Calculated properties

[PBEsol on r2SCAN geometries] (001)-oriented monoclinic HfO2 between (001)-oriented TaN electrodes, model's only Ta atom bonded to five N, one Hf and one Ta in the electrode in a stack (remark: atoms' shifts narrowly missed their lab check; one small model of the interface; the stack has a lower, rebuilt form): initial-state Ta 4f binding-energy shift (relative to the mean line inside the electrode) = -0.17 eV